DFT results

## InSnSb in Cm, #8, spin polarization neglected
r2SCAN+rVV10 results
ΔE_f: -0.07 eV/atom

## MnScThO5 in Pbam, #55
r2SCAN+U results
ΔE_f: -3.34 eV/atom